First-principles data

crystal  space group  case  method  result  experiment
tetragonal Mn₂PtAl  I4̄m2, No. 119  -  r2SCAN meta-GGA  D_calc 9.61 g cm⁻³; ΔE vs. competing phases 4 meV/atom; crystal binding energy relative to isolated atoms 4.56 eV per atom; D(E_F) 0.44 per eV per atom  -
monoclinic BiSnCl₅  P2₁/c, No. 14  -  r2SCAN+rVV10  D_calc 4.52 g cm⁻³; ΔE vs. competing phases 8 meV/atom; crystal binding energy relative to isolated atoms 3.01 eV per atom  -
AgAuO·H2O  P1  no spin  r2SCAN+rVV10  D_calc 8.78 g cm⁻³; crystal binding energy relative to isolated atoms 3.47 eV per atom; D(E_F) 0.065 per eV per atom  -
triclinic Sr₂MoOS₃  P1, No. 1  -  r2SCAN meta-GGA  D_calc 4.26 g cm⁻³; ΔE vs. competing phases 116 meV/atom; crystal binding energy relative to isolated atoms 4.97 eV per atom; D(E_F) 0.07 per eV per atom  -
monoclinic LaMnFeCrN₄  P2₁/c, No. 14  -  r2SCAN meta-GGA  D_calc 6.06 g cm⁻³; ΔE vs. competing phases 67 meV/atom; crystal binding energy relative to isolated atoms 5.11 eV per atom; D(E_F) 0.10 per eV per atom  -
monoclinic Ba₂NiPdO₅  P2₁/c, No. 14  -  r2SCAN+U  D_calc 5.99 g cm⁻³; ΔE vs. competing phases 44 meV/atom  -
tetragonal SrNb  P4/nmm, No. 129  -  r2SCAN meta-GGA  D_calc 3.99 g cm⁻³; ΔE vs. competing phases 51 meV/atom; crystal binding energy relative to isolated atoms 4.06 eV per atom; D(E_F) 0.85 per eV per atom  -
orthorhombic Hf₃Nb₂Fe₅Sb₅  Imm2, No. 44  -  r2SCAN meta-GGA  D_calc 9.68 g cm⁻³; crystal binding energy relative to isolated atoms 4.83 eV per atom; D(E_F) 0.61 per eV per atom  -
CdGa2SnAs4  I-42m  -  r2SCAN+rVV10  D_calc 5.54 g cm⁻³; ΔE vs. competing phases 24 meV/atom; crystal binding energy relative to isolated atoms 3.17 eV per atom  -
Co5GaB2  Immm  -  r2SCAN meta-GGA  D_calc 8.13 g cm⁻³; ΔE vs. competing phases 76 meV/atom; crystal binding energy relative to isolated atoms 4.97 eV per atom; D(E_F) 0.44 per eV per atom  -
monoclinic Ru₃Se₅F₂  Cm, No. 8  -  r2SCAN+rVV10  D_calc 7.26 g cm⁻³; ΔE vs. competing phases 61 meV/atom; crystal binding energy relative to isolated atoms 4.37 eV per atom; D(E_F) 0.06 per eV per atom  -
rhombohedral BaCdInBi₂  R3̄m, No. 166  -  r2SCAN meta-GGA  D_calc 7.11 g cm⁻³; ΔE vs. competing phases 5 meV/atom; crystal binding energy relative to isolated atoms 2.56 eV per atom; D(E_F) 0.03 per eV per atom  -
cubic Ca₂Si  Fm3̄m, No. 225  -  r2SCAN meta-GGA  D_calc 1.96 g cm⁻³; ΔE vs. competing phases -43 meV/atom; crystal binding energy relative to isolated atoms 3.50 eV per atom  Ca2Si (PbCl2 type, Pnma): density 2.17 g/cm³
rhombohedral MgSc₂HfSe₆  R3, No. 146  non-spin-polarized  r2SCAN+rVV10  D_calc 5.29 g cm⁻³; crystal binding energy relative to isolated atoms 5.05 eV per atom  -
tetragonal Zr₆AlGe  P4/mbm, No. 127  -  r2SCAN meta-GGA  D_calc 6.31 g cm⁻³; ΔE vs. competing phases 96 meV/atom; crystal binding energy relative to isolated atoms 5.56 eV per atom; D(E_F) 0.80 per eV per atom  -
Zn2S3  P21  -  r2SCAN+rVV10  D_calc 3.60 g cm⁻³; ΔE vs. competing phases 25 meV/atom; crystal binding energy relative to isolated atoms 3.27 eV per atom  -
rhombohedral In₂Te₃  R3m, No. 160  non-spin-polarized  r2SCAN+rVV10  D_calc 5.90 g cm⁻³; crystal binding energy relative to isolated atoms 2.95 eV per atom  In2Te3 (F-43m): cohesive energy 2.72 eV per atom (heats of formation); In2Te3 (sphalerite, F-43m): density 5.8 g/cm³ (high-temperature form)
monoclinic SrScRhS₄  P2₁/m, No. 11  -  r2SCAN meta-GGA  D_calc 3.82 g cm⁻³; ΔE vs. competing phases 39 meV/atom; crystal binding energy relative to isolated atoms 4.99 eV per atom  -
CoGaGe2  R-3m  -  r2SCAN meta-GGA  D_calc 6.42 g cm⁻³; ΔE vs. competing phases 121 meV/atom; crystal binding energy relative to isolated atoms 3.81 eV per atom; D(E_F) 0.37 per eV per atom  -
monoclinic Sn₂WO₄  P2₁/c, No. 14  -  r2SCAN+rVV10  D_calc 7.46 g cm⁻³; ΔE vs. competing phases 55 meV/atom; crystal binding energy relative to isolated atoms 5.54 eV per atom; D(E_F) 0.14 per eV per atom  -
monoclinic ordered Sr₀.₄Ca₀.₆O  P2₁/m, No. 11  -  r2SCAN meta-GGA  D_calc 4.12 g cm⁻³; ΔE vs. competing phases 27 meV/atom; crystal binding energy relative to isolated atoms 5.50 eV per atom  -
orthorhombic SrScZrN₃  Pmmn, No. 59  -  r2SCAN meta-GGA  D_calc 5.47 g cm⁻³; ΔE vs. competing phases 37 meV/atom; crystal binding energy relative to isolated atoms 6.04 eV per atom  -
ScGa3O3  C2/m  -  r2SCAN meta-GGA  D_calc 5.06 g cm⁻³; ΔE vs. competing phases 47 meV/atom; crystal binding energy relative to isolated atoms 5.10 eV per atom; D(E_F) 0.08 per eV per atom  -
trigonal Mg₂CoSe₃  P3̄m1, No. 164  -  r2SCAN+rVV10  D_calc 5.10 g cm⁻³; ΔE vs. competing phases 34 meV/atom; crystal binding energy relative to isolated atoms 3.84 eV per atom  -